First-principles data

DFT-PBEsol predicts that Fe9Mo2Sc [#166] has an average DOS within approximately ±0.4 eV of the Fermi level of 1.273 states/eV per atom, a DOS spin polarization near EF of 0.06 % and a highest spin moment of any atom of 1.665 μ_B.
BEEF-vdW gives InNScTiZn [#47] a volume of 17.0 A^3/atom.
DFT-r2SCAN predicts that FeCo2Ni4 [R3m] has a formation energy per atom of 0.00 eV atom⁻¹.
HSE12s predicts that Cu_Ru (site 2 of 3) in CoGa4La2Ru3 [#21] (1 in 9) (remark: doubtful: the average over energy may be far from the value at the Fermi level itself, and can even change the other way) has an average DOS within approximately ±0.4 eV of the Fermi level of 0.350 states/eV per atom.
MS0 gives neutral Vac_Ir (site 2 of 2) in BaIr [#194] (32-atom cell) an average DOS within approximately ±0.4 eV of the Fermi level of 1.101 states/eV per atom.
PET-OMat-S (machine-learned potential) predicts that InPd3 [#59] (remark: without LO-TO splitting) has an ω_max(Γ) of 190 cm-1.
DFT-r2SCAN gives a (001) slab of Cu2NiSn4 [#12] (10.3 Å film) an avg. NN distance rNN of 2.600 Å, a slab thickness d between the centres of the outermost atoms of 8.432 Å and a shortest interatomic distance of 2.537 Å.
DFT-PBEsol gives a (11-20) slab of AlNi4ZnZr2 [#164] (10.1 Å film) an average DOS within approximately ±0.2 eV of the Fermi level of 0.722 states/eV per atom.
DFT-PBEsol predicts that a (11-20) slab of Al2AsBP2 [#156] (9.2 Å film) has an E_vac − E_VBM of 5.18 eV.
DFT-HSE06 predicts that a neutral Al-on-Mn antisite in TaVMn2Ir2Al2 [P-4m2] (32-atom cell) has an average DOS within approximately ±0.4 eV of the Fermi level of 0.287 states/eV per atom.
WC predicts that a (010) slab of AuIn4PdSr2 [#38] (11.4 Å film) (remark: doubtful) has an average DOS within approximately ±0.2 eV of the Fermi level of 0.573 states/eV per atom.
DFT-HSE06 predicts that neutral Vac_Pb (site 1 of 4) in Pb6SeTe5 [#47] (24-atom cell, from the pure elements) (remark: doubtful: it includes the strain energy of another functional's geometry) has an energy of formation of 2.49 eV.